Relaxed structures from a DFT study of interstitial In near the interface of amorphous Al2O3 on amorphous InGa3Zn2O8

They can include metastable forms and reference structures, such as a clean host or a free molecule. Learned potentials proposed many of the starting structures, and made any amorphous part.

A periodic cell (Al52Ga30In11O158Zn20, charge +3), relaxed in r2SCAN:
271
Lattice="11 0 0 0 11 0 0 0 25.3497" pbc="T T T"
Ga 8.336 3.921 0.197
O 7.875 9.371 0.172
O 0.248 9.877 0.283
In 2.457 3.911 0.49
O 5.552 7.118 0.588
Zn 3.537 0.675 0.725
Zn 7.606 0.371 0.756
Ga 9.564 9.084 0.94
Ga 5.497 5.202 0.998
Ga 3.408 7.328 1.016
O 8.925 5.481 1.091
O 5.765 3.188 1.218
O 3.642 5.458 1.186
In 10.967 6.172 1.246
O 1.488 7.71 1.186
O 8.941 2.829 1.564
O 2.942 2.281 1.688
Zn 10.88 2.835 1.733
O 3.269 10.051 1.699
O 0.313 0.963 1.772
Zn 1.414 9.693 1.919
O 8.962 10.551 2.114
O 6.265 0.344 2.168
O 0.799 4.431 2.274
O 9.845 7.781 2.303
Ga 6.007 2.079 2.629
Zn 8.264 6.4 2.727
O 5.995 5.521 2.799
O 3.935 7.799 2.771
O 7.212 8.017 2.969
Ga 10.248 0.348 3.2
Zn 8.664 3.671 3.254
Ga 5.615 7.291 3.378
Ga 3.838 9.828 3.428
Ga 2.808 1.997 3.477
In 7.268 10.01 3.473
O 0.353 9.808 3.598
O 0.928 6.69 3.807
O 4.628 2.53 3.866
O 7.271 2.453 3.913
Zn 4.771 4.571 3.916
Ga 10.69 8.041 3.949
O 2.847 0.31 4.094
Ga 1.261 4.793 4.055
O 9.995 1.898 4.238
O 8.711 5.255 4.256
Zn 2.766 7.117 4.308
O 5.406 9.732 4.377
O 1.732 2.94 4.576
O 3.094 5.207 4.652
O 8.704 10.699 4.869
O 2.946 8.884 5.023
Zn 1.6 10.317 5.118
Ga 8.305 1.542 5.189
O 5.189 7.212 5.185
Ga 5.476 2.441 5.566
O 5.908 4.248 5.606
O 10.041 8.001 5.633
Zn 10.703 2.916 5.847
O 0.519 4.712 5.804
Ga 4.608 8.843 5.974
O 6.65 1.121 6.066
In 7.822 5.005 6.176
Zn 4.819 5.835 6.413
O 8.745 2.886 6.47
In 2.433 3.873 6.529
Zn 10.766 6.333 6.602
O 4.034 2.427 6.729
In 9.144 9.592 6.665
O 0.587 10.306 6.698
O 4.538 10.447 6.982
O 7.115 9.168 7.185
O 0.957 2.459 7.415
Ga 6.322 10.809 7.367
O 9.192 5.756 7.465
O 1.335 7.066 7.497
O 6.342 5.984 7.638
Zn 1.564 0.613 7.719
O 3.643 5.087 7.733
O 4.242 8.047 7.771
Ga 0.876 8.766 7.787
O 8.864 0.282 8.024
Ga 4.456 1.923 8.44
In 8.049 2.233 8.447
O 10.127 8.924 8.489
O 6.144 1.173 8.672
Zn 2.931 6.72 8.66
In 6.218 7.816 8.743
Ga 3.884 9.784 8.669
O 3.156 0.747 8.898
Ga 5.497 4.823 8.95
O 2.061 9.513 8.93
O 7.164 3.996 9.144
Ga 0.392 2.735 9.19
Zn 8.814 5.136 9.228
O 9.671 3.224 9.489
O 5.516 9.696 9.613
O 0.264 0.881 9.712
O 4.54 3.293 9.658
Ga 9.624 10.904 9.709
O 1.668 3.947 9.763
O 4.902 6.307 9.925
Ga 9.535 7.905 9.9
O 7.818 7.295 9.966
O 10.155 6.244 10.305
Zn 1.912 0.053 10.351
Zn 6.33 0.233 10.535
O 8.246 0.974 10.539
O 2.262 6.944 10.65
Ga 3.113 3.342 10.8
O 9.82 9.476 10.972
In 0.848 5.429 11.087
O 3.005 9.857 11.345
O 2.486 1.775 11.56
In 9.167 2.577 11.585
Zn 7.82 6.289 11.697
Ga 4.379 6.409 11.691
O 0.046 3.507 11.896
Ga 2.22 8.343 11.903
O 5.355 1.049 12.02
O 3.505 4.698 12.016
O 8.32 4.47 12.14
O 6.056 6.86 12.396
Zn 3.704 0.216 12.514
Ga 1.117 1.575 12.826
Ga 9.848 9.095 12.794
O 10.321 1.156 12.881
O 3.515 7.512 12.984
O 8.511 7.819 12.954
O 0.648 8.345 12.995
O 0.684 5.638 13.227
Ga 6.208 1.904 13.352
Ga 6.738 8.221 13.471
O 2.005 0.105 13.554
O 6.021 3.715 13.607
Al 0.068 4.059 13.567
O 8.05 2.157 13.655
Zn 4.163 4.206 13.716
O 6.57 10.016 13.703
Al 7.869 4.098 13.797
O 1.263 2.886 14.111
Al 0.755 7.039 14.229
O 9.705 10.042 14.382
Ga 9.464 0.985 14.581
O 9.634 4.053 14.605
O 7.562 5.608 14.759
Al 3.788 7.535 14.787
O 4.25 5.73 15.014
O 5.525 1.363 15.059
O 5.832 7.618 15.081
O 3.406 9.308 15.135
Al 2.044 10.483 15.177
Al 6.465 10.824 15.22
O 2.132 6.813 15.268
O 10.373 7.235 15.29
O 3.334 3.458 15.52
Al 5.943 5.805 15.562
Al 8.8 6.48 15.724
Al 1.63 2.58 15.835
Al 9.996 8.966 15.792
O 8.051 0.408 15.869
Al 2.655 5.192 15.895
O 10.537 1.933 16.05
O 2.34 0.985 16.07
Al 4.858 2.684 16.132
O 8.352 8.21 16.132
O 0.67 9.672 16.065
O 0.934 4.324 16.216
Al 10.162 3.726 16.339
O 5.916 4.109 16.359
O 5.815 9.812 16.485
Al 6.645 8.214 16.748
Al 4.147 9.383 16.77
O 9.027 5.093 16.932
O 4.214 7.676 17.068
O 6.79 6.346 17.163
Al 7.307 4.419 17.395
Al 7.922 1.024 17.485
O 4.466 1.929 17.648
O 7.803 2.733 17.64
O 2.816 5.355 17.649
O 2.941 10.206 17.639
O 1.698 2.594 17.832
Al 1.192 9.609 17.8
Al 2.808 1.027 17.922
O 10.288 3.416 18.222
Al 3.04 7.033 18.191
O 1.532 7.936 18.231
Al 1.425 4.4 18.295
O 10.346 9.095 18.29
O 6.589 0.417 18.437
Al 0.084 1.799 18.375
O 6.972 8.502 18.495
O 0.969 0.233 18.571
O 9.379 0.848 18.605
O 0.239 5.699 18.623
Al 9.595 5.099 18.909
Al 7.341 6.817 18.978
Al 10.919 7.434 19.019
O 7.512 4.825 19.113
Al 5.253 1.456 19.198
O 9.121 6.826 19.182
Al 9.557 10.208 19.432
Al 6.444 9.896 19.548
O 4.723 9.322 19.589
O 3.486 0.968 19.666
In 8.538 2.609 19.763
O 3.54 6.84 19.857
O 1.973 4.329 20.096
O 6.022 6.439 20.124
O 0.476 1.962 20.202
O 6.272 2.78 20.174
O 8.066 10.177 20.303
Al 1.058 0.219 20.477
O 9.529 4.273 20.561
Al 6.208 4.704 20.583
Al 4.96 7.84 20.629
O 2.182 9.821 20.589
O 5.67 0.369 20.68
O 0.481 7.441 20.721
Al 3.883 10.486 20.707
O 10.554 10.335 20.822
Al 3.103 5.496 20.864
Al 1.334 3.095 21.211
O 4.49 4.476 21.31
O 6.374 8.683 21.38
Al 6.506 1.597 21.646
Al 1.925 8.287 21.562
O 8.275 1.983 21.816
Al 0.449 5.995 21.808
O 3.735 8.378 21.906
Al 7.685 9.606 21.936
O 7.262 4.893 22.07
O 2.143 6.303 22.12
Al 9.011 4.608 22.215
O 1.061 0.497 22.27
O 2.671 2.542 22.29
O 0.436 4.17 22.325
O 3.949 0.006 22.54
O 9.836 6.194 22.539
Al 10.729 10.219 22.623
Al 4.163 3.41 22.71
O 9.174 9.102 22.732
O 7.053 0.067 22.909
O 5.651 2.474 22.887
O 0.926 8.867 23.037
Al 2.515 0.893 23.085
O 5.02 6.362 23.197
Al 8.484 1.26 23.461
Al 6.574 5.761 23.476
Al 4.251 7.867 23.499
Al 9.28 7.536 23.552
Al 5.344 10.768 23.639
O 10 0.454 23.887
O 9.297 3.88 23.854
O 7.618 7.109 23.991
Al 0.074 3.924 24.061
O 5.454 9.084 24.112
O 4.052 3.506 24.459
O 2.934 7.992 24.638
O 2.108 0.55 24.723
O 7.576 1.933 24.821
Al 5.713 2.604 24.807
O 6.642 4.571 24.823
Al 1.12 8.393 24.799
O 0.93 5.159 24.943
O 10.348 7.668 24.938
O 5.127 0.877 24.965
O 0.485 2.564 25.055
Al 6.651 8.192 25.091
Al 0.409 0.734 25.278

A periodic cell (Al52Ga30In11O158Zn20, charge +3), relaxed in r2SCAN:
271
Lattice="11 0 0 0 11 0 0 0 25.3497" pbc="T T T"
Ga 8.432 4.035 0.225
O 7.936 9.402 0.177
O 0.271 9.916 0.309
In 2.535 3.956 0.512
Zn 3.574 0.686 0.745
O 5.696 7.146 0.7
Zn 7.632 0.37 0.844
Ga 9.611 9.115 0.943
Ga 5.56 5.221 1.011
Ga 3.458 7.372 1.011
O 9.015 5.559 1.13
O 5.825 3.192 1.248
O 3.708 5.512 1.207
In 0.048 6.217 1.227
O 1.54 7.762 1.186
O 8.993 2.888 1.554
O 2.978 2.299 1.687
Zn 10.929 2.895 1.675
O 3.307 10.061 1.702
O 0.342 1.019 1.764
Zn 1.454 9.715 1.93
O 6.255 0.328 2.205
O 8.987 10.572 2.153
O 0.868 4.461 2.255
O 9.905 7.821 2.285
Ga 6.024 2.075 2.653
O 6.039 5.497 2.83
Zn 8.348 6.418 2.779
O 3.985 7.824 2.77
O 7.285 8.007 3.078
Ga 10.292 0.394 3.188
Zn 8.698 3.647 3.279
Ga 5.662 7.272 3.355
Ga 3.88 9.831 3.433
Ga 2.822 2.004 3.473
In 7.29 10.008 3.516
O 0.382 9.847 3.595
O 0.963 6.706 3.786
O 7.301 2.429 3.92
O 4.64 2.525 3.88
Zn 4.794 4.566 3.927
Ga 10.738 8.071 3.936
Ga 1.28 4.804 4.046
O 2.878 0.317 4.087
O 9.994 1.901 4.255
O 8.74 5.229 4.285
Zn 2.809 7.115 4.295
O 5.428 9.747 4.412
O 1.736 2.941 4.565
O 3.109 5.2 4.66
O 8.7 10.694 4.921
O 2.964 8.884 5.013
Zn 1.636 10.326 5.113
Ga 8.304 1.526 5.217
O 5.183 7.193 5.165
Ga 5.452 2.417 5.591
O 5.9 4.217 5.628
O 10.051 7.993 5.598
Zn 10.687 2.933 5.845
O 0.518 4.711 5.785
Ga 4.626 8.823 5.971
O 6.643 1.12 6.103
In 7.808 4.989 6.183
Zn 4.809 5.832 6.412
O 8.743 2.868 6.495
In 2.424 3.872 6.517
Zn 10.75 6.327 6.577
O 3.992 2.391 6.729
In 9.109 9.54 6.667
O 0.617 10.294 6.688
O 4.522 10.417 6.995
O 7.076 9.128 7.181
O 0.938 2.461 7.41
O 1.365 7.028 7.428
Ga 6.306 10.78 7.381
O 9.184 5.752 7.461
O 6.331 5.95 7.637
Zn 1.567 0.628 7.655
O 3.649 5.051 7.742
Ga 0.891 8.727 7.732
O 4.234 8.004 7.761
O 8.809 0.225 8.051
Ga 4.405 1.882 8.441
In 8.003 2.202 8.447
O 10.132 8.795 8.385
O 6.092 1.143 8.683
Zn 2.903 6.684 8.654
In 6.187 7.774 8.75
Ga 3.86 9.733 8.669
O 3.104 0.692 8.872
Ga 5.452 4.779 8.94
O 2.05 9.401 8.949
O 7.127 3.96 9.146
Ga 0.36 2.696 9.183
Zn 8.766 5.124 9.214
O 9.645 3.213 9.484
O 5.49 9.661 9.624
O 0.204 0.85 9.711
O 4.49 3.243 9.667
O 1.621 3.895 9.801
Ga 9.518 7.824 9.794
Ga 9.54 10.931 9.756
O 4.904 6.261 9.935
O 7.804 7.204 9.927
O 10.161 6.199 10.292
Zn 1.847 10.973 10.294
Zn 6.254 0.233 10.541
O 8.165 1.002 10.539
O 2.299 6.844 10.67
Ga 3.072 3.277 10.822
O 9.732 9.411 10.874
In 0.799 5.345 11.141
O 2.976 9.815 11.312
O 2.395 1.699 11.515
In 9.103 2.657 11.553
Zn 7.675 6.27 11.682
Ga 4.271 6.385 11.672
Ga 2.194 8.303 11.857
O 5.229 1.01 12.032
O 10.982 3.477 12.028
O 3.49 4.634 12.03
O 8.161 4.463 12.151
O 5.943 6.917 12.388
Zn 3.559 0.199 12.503
O 10.176 1.059 12.709
Ga 0.972 1.504 12.739
Ga 9.8 8.935 12.657
O 8.406 7.762 12.921
O 0.583 8.257 12.872
O 3.418 7.478 13.018
O 0.719 5.566 13.241
Ga 6.038 1.9 13.358
O 1.849 0.008 13.503
O 7.892 2.058 13.506
Ga 6.661 8.25 13.472
O 5.946 3.698 13.735
Al 0.133 4.005 13.784
Al 7.808 4.064 13.828
Zn 4.079 4.237 13.769
O 6.621 10.057 13.798
O 1.276 2.684 14.066
Ga 9.077 0.731 14.177
Al 0.745 7.01 14.159
O 9.648 9.952 14.201
O 9.524 3.887 14.573
O 7.517 5.57 14.827
Al 3.701 7.531 14.827
O 5.487 1.389 15.119
O 4.177 5.746 15.074
O 10.328 7.276 15.141
O 5.806 7.645 15.102
O 3.355 9.333 15.133
Al 1.979 10.497 15.153
O 2.049 6.857 15.286
Al 6.421 10.872 15.316
O 3.283 3.48 15.54
Al 5.877 5.826 15.619
Al 9.973 8.982 15.643
Al 8.8 6.523 15.679
O 8.088 0.407 15.849
Al 1.579 2.559 15.814
O 0.801 4.347 15.778
Al 2.463 5.186 15.886
O 2.358 0.96 16.069
O 8.369 8.265 16.093
O 0.583 9.707 16.072
Al 4.819 2.751 16.16
O 10.767 1.999 16.299
Al 9.994 3.692 16.356
O 5.866 4.163 16.512
O 5.758 9.831 16.556
Al 6.68 8.262 16.713
Al 4.08 9.365 16.768
O 9.16 5.28 16.921
O 8.263 2.96 16.972
O 4.068 7.647 17.017
O 6.804 6.427 17.15
Al 7.439 4.505 17.295
Al 8.071 1.294 17.401
O 4.443 1.928 17.654
O 2.451 5.375 17.654
O 2.897 10.165 17.696
O 1.793 2.666 17.802
Al 1.127 9.62 17.816
Al 2.813 1.034 17.9
Al 0.133 1.861 18.053
Al 2.91 7.013 18.164
O 1.38 7.886 18.215
O 6.702 0.672 18.337
O 10.56 3.655 18.27
O 10.348 9.194 18.425
O 0.98 0.316 18.549
O 7.033 8.579 18.454
O 9.441 1.024 18.625
Al 1.372 4.307 18.617
Al 7.377 6.854 18.91
O 7.61 4.834 19.03
Al 9.534 5.016 19.107
Al 5.255 1.608 19.2
O 9.152 6.825 19.18
Al 10.84 7.543 19.163
Al 6.503 10.087 19.344
Al 9.549 10.338 19.434
O 0.281 5.659 19.539
O 4.849 9.4 19.604
O 3.427 0.995 19.703
O 3.609 6.867 19.757
O 6.077 6.456 20.046
O 0.685 2.124 20.202
O 6.117 2.918 20.164
O 2.318 4.214 20.153
O 8.046 10.195 20.276
Al 1.252 0.333 20.414
Al 6.286 4.734 20.54
O 5.735 0.474 20.609
In 9.658 2.058 20.575
Al 5.05 7.875 20.589
O 2.225 9.849 20.579
O 9.409 4.09 20.682
Al 3.947 10.522 20.704
O 0.355 7.837 20.817
O 10.482 10.835 20.828
Al 3.213 5.583 20.867
Al 1.608 3.129 21.34
O 4.594 4.653 21.445
Al 0.386 6.059 21.404
Al 6.509 1.788 21.542
Al 1.933 8.344 21.596
O 6.409 8.532 21.55
O 2.046 6.402 21.909
O 3.777 8.332 21.876
Al 7.693 9.555 21.916
O 8.248 1.919 21.996
O 7.262 4.964 22.087
O 1.2 0.611 22.221
O 0.533 4.157 22.279
Al 8.987 4.684 22.275
O 2.879 2.567 22.414
O 9.869 6.234 22.378
O 4.037 10.977 22.523
O 9.273 9.146 22.628
Al 10.809 10.319 22.607
Al 4.312 3.54 22.799
O 5.751 2.521 22.923
O 7.092 10.93 22.973
Al 2.644 0.902 23.122
O 1.03 9.041 23.07
O 5.029 6.361 23.415
Al 6.62 5.816 23.515
Al 9.379 7.569 23.461
Al 4.302 7.904 23.497
Al 8.411 1.069 23.571
Al 5.409 10.748 23.66
O 10.06 0.477 23.864
O 9.374 4.024 23.893
Al 0.167 3.992 24.018
O 7.715 7.151 23.977
O 5.466 9.087 24.198
O 4.182 3.58 24.54
O 2.969 8.017 24.625
O 2.148 0.546 24.729
Al 1.168 8.454 24.794
O 5.121 0.894 24.942
O 7.596 1.864 24.889
Al 5.789 2.592 24.855
O 6.744 4.611 24.863
O 1.033 5.186 24.946
O 10.434 7.691 24.864
O 0.525 2.599 25.014
Al 6.725 8.201 25.103
Al 0.456 0.775 25.278

A periodic cell (Al52Ga30In11O158Zn20, charge +1), relaxed in r2SCAN:
271
Lattice="11 0 0 0 11 0 0 0 25.3497" pbc="T T T"
Al 0.565 0.717 0.03
Ga 8.381 4.024 0.34
O 7.867 9.275 0.276
In 2.516 3.851 0.426
O 0.345 9.871 0.425
Zn 7.468 0.189 0.655
Zn 3.6 0.648 0.752
O 5.596 7.072 0.768
Ga 5.535 5.14 0.971
Ga 9.61 9.094 1.017
Ga 3.409 7.25 1.057
O 5.813 3.152 1.196
O 3.673 5.385 1.191
O 8.955 5.567 1.174
In 0.005 6.177 1.29
O 1.522 7.685 1.266
O 3.022 2.26 1.696
O 8.981 2.877 1.658
Zn 10.919 2.872 1.729
O 3.326 10.037 1.745
O 0.389 1.017 1.846
Zn 1.497 9.595 2.014
O 6.241 0.288 2.178
O 8.993 10.546 2.159
O 0.801 4.452 2.335
O 9.891 7.788 2.38
Ga 6.05 2.042 2.611
O 6.024 5.427 2.812
Zn 8.338 6.406 2.842
O 3.941 7.759 2.8
O 7.243 7.975 3.072
Ga 10.297 0.351 3.207
Ga 5.633 7.206 3.315
Zn 8.686 3.626 3.366
Ga 2.832 1.977 3.469
Ga 3.898 9.826 3.468
In 7.297 9.985 3.478
O 0.397 9.815 3.652
O 7.28 2.372 3.948
O 4.664 2.489 3.862
Zn 4.781 4.513 3.916
O 0.98 6.693 3.903
Ga 10.747 8.048 4.002
O 2.899 0.307 4.128
Ga 1.283 4.785 4.088
O 10.002 1.848 4.304
O 8.731 5.217 4.341
Zn 2.825 7.099 4.372
O 5.451 9.753 4.431
O 1.759 2.914 4.578
O 3.126 5.168 4.692
O 8.691 10.643 4.926
O 2.989 8.884 5.048
Ga 8.316 1.474 5.238
O 5.189 7.18 5.153
Zn 1.658 10.33 5.153
Ga 5.493 2.385 5.564
O 5.915 4.193 5.627
O 10.037 7.952 5.651
O 0.533 4.668 5.827
Zn 10.694 2.899 5.877
Ga 4.665 8.815 5.983
O 6.665 1.094 6.136
In 7.808 4.966 6.232
Zn 4.816 5.806 6.383
O 8.75 2.835 6.51
In 2.453 3.821 6.519
Zn 10.77 6.293 6.61
O 4.035 2.37 6.719
In 9.112 9.518 6.688
O 0.6 10.269 6.699
O 4.537 10.413 7.009
O 7.075 9.107 7.189
O 0.959 2.44 7.433
O 1.395 7.011 7.434
Ga 6.317 10.763 7.414
O 9.215 5.694 7.491
O 6.333 5.951 7.619
Zn 1.517 0.583 7.733
O 3.668 5.031 7.729
Ga 0.898 8.703 7.742
O 4.243 8.003 7.768
O 8.824 0.202 8.067
Ga 4.419 1.866 8.436
O 10.145 8.76 8.389
In 8.014 2.19 8.465
O 6.105 1.138 8.699
Zn 2.926 6.661 8.666
Ga 3.864 9.732 8.677
In 6.193 7.763 8.758
O 3.118 0.689 8.888
Ga 5.45 4.77 8.911
O 2.045 9.427 8.943
O 7.13 3.962 9.124
Ga 0.377 2.722 9.195
Zn 8.774 5.135 9.258
O 9.656 3.215 9.498
O 4.493 3.245 9.647
O 5.508 9.659 9.618
O 0.233 0.856 9.687
O 1.621 3.934 9.813
Ga 9.546 7.832 9.829
Ga 9.56 10.944 9.779
O 4.881 6.255 9.892
O 7.836 7.188 9.892
O 10.19 6.207 10.316
Zn 1.869 10.995 10.335
O 8.176 1.014 10.525
Zn 6.267 0.226 10.554
O 2.295 6.866 10.676
Ga 3.085 3.305 10.811
O 9.79 9.427 10.878
In 0.815 5.362 11.21
O 3.009 9.822 11.313
O 2.387 1.744 11.508
In 9.122 2.68 11.566
Ga 4.295 6.412 11.645
Zn 7.719 6.305 11.69
Ga 2.211 8.318 11.884
O 5.204 1.087 11.951
O 3.499 4.666 12.009
O 0.002 3.5 12.079
O 8.225 4.513 12.136
O 5.972 6.986 12.277
Zn 3.569 0.24 12.503
O 10.18 1.048 12.638
Ga 0.958 1.575 12.737
Ga 9.846 8.966 12.681
O 8.42 7.83 12.85
O 0.617 8.269 12.907
O 3.469 7.491 12.99
Ga 6.051 1.995 13.246
O 0.672 5.601 13.298
O 7.903 2.092 13.409
Ga 6.673 8.296 13.409
O 1.844 0.051 13.451
O 6.63 10.124 13.648
O 5.987 3.783 13.651
Al 7.829 4.15 13.819
Zn 4.117 4.305 13.753
Al 0.111 4.046 13.887
Ga 9.079 0.76 14.122
O 1.177 2.674 14.132
Al 0.734 7.039 14.24
O 9.691 9.995 14.201
O 9.484 3.863 14.624
O 7.537 5.677 14.738
Al 3.781 7.561 14.79
O 5.443 1.44 14.954
O 5.78 7.722 14.994
O 4.262 5.782 15.079
O 3.318 9.364 15.074
Al 1.95 10.549 15.107
O 10.294 7.333 15.169
Al 6.406 10.948 15.166
O 2.122 6.884 15.264
O 3.283 3.508 15.431
O 8.049 0.473 15.72
Al 5.971 5.81 15.655
Al 9.97 9.035 15.68
O 0.875 4.404 15.827
Al 8.723 6.582 15.769
Al 1.468 2.585 15.886
Al 2.556 5.211 15.867
O 2.28 0.997 16.046
O 0.602 9.748 16.048
Al 4.763 2.741 16.056
O 8.336 8.382 16.067
O 10.697 2.044 16.373
Al 9.809 3.669 16.449
O 5.729 9.937 16.395
O 5.84 4.136 16.49
Al 6.605 8.37 16.625
Al 4.076 9.462 16.677
O 9.229 5.359 16.905
O 6.818 6.596 17.047
O 4.207 7.765 17.038
O 8.163 2.897 17.108
Al 8.13 1.166 17.372
O 4.41 1.877 17.501
O 2.686 5.404 17.623
O 2.983 10.273 17.675
O 1.756 2.721 17.806
Al 1.196 9.726 17.776
Al 2.785 1.1 17.889
Al 6.941 3.919 17.867
O 6.66 0.675 18.226
Al 0.045 1.867 18.23
Al 3.056 7.062 18.166
O 1.647 8.095 18.221
O 10.493 3.658 18.258
O 9.47 0.725 18.434
Al 1.275 4.474 18.356
O 6.918 8.709 18.368
O 10.399 9.118 18.376
O 0.216 5.978 18.475
O 1.032 0.332 18.577
Al 9.608 5.245 18.723
Al 7.248 6.966 18.79
O 7.726 5.028 18.993
Al 5.23 1.721 19.095
Al 0.123 7.608 19.05
O 5.867 3.41 19.255
Al 6.502 10.217 19.302
Al 9.504 10.233 19.446
O 3.518 1.079 19.631
O 8.868 7.058 19.607
O 5.875 6.493 19.803
O 3.477 6.929 19.868
O 4.955 9.506 19.895
O 1.879 4.427 20.128
O 0.454 2.036 20.188
O 7.968 10.107 20.308
In 9.001 2.708 20.426
Al 6.066 4.829 20.4
Al 1.005 0.271 20.471
O 5.86 0.845 20.53
O 9.989 4.989 20.538
O 2.191 9.883 20.648
O 0.488 7.524 20.743
Al 5.039 7.874 20.692
Al 3.834 10.644 20.672
Al 3.031 5.583 20.887
O 10.496 10.419 20.854
Al 8.711 6.059 21.128
Al 1.373 3.103 21.24
O 4.465 4.582 21.323
Al 0.291 5.839 21.637
Al 1.899 8.284 21.638
O 6.567 8.12 21.652
O 7.253 5.216 21.78
Al 7.607 9.457 21.938
Al 6.737 1.309 21.963
O 3.755 8.253 21.982
O 1.999 6.298 22.125
O 8.449 1.587 22.246
O 2.774 2.545 22.247
O 1.025 0.621 22.269
O 0.491 4.083 22.411
O 3.924 0.015 22.475
O 9.771 6.444 22.521
Al 4.269 3.42 22.677
Al 10.685 10.338 22.684
O 5.813 2.547 22.832
O 9.14 9.228 22.832
O 6.689 10.732 22.785
Al 2.517 0.928 23.068
O 0.927 8.984 23.105
Al 6.682 5.748 23.417
O 5.035 6.186 23.46
Al 4.232 7.694 23.56
Al 9.28 7.662 23.659
Al 5.186 10.587 23.663
Al 8.955 1.79 23.878
O 10.194 0.537 24.142
Al 0.128 3.912 24.105
O 7.651 7.09 24.092
O 9.416 3.509 24.198
O 5.334 8.952 24.266
O 4.135 3.429 24.437
O 2.207 0.476 24.71
O 2.898 7.876 24.673
Al 5.794 2.524 24.775
O 6.765 4.55 24.803
Al 1.135 8.415 24.838
O 5.119 0.809 24.912
O 7.536 1.778 24.919
O 0.919 5.181 25.002
O 10.369 7.73 25.023
O 0.763 2.594 25.125
Al 6.63 8.112 25.161
